TiCuAg (P63/mmc) was studied in SCAN (remark: doubtful: it includes the strain energy of another functional's geometry), where its energy of mixing from TiCu2 and TiAg2 in the P6/mmm structure equals 25.96 meV/atom.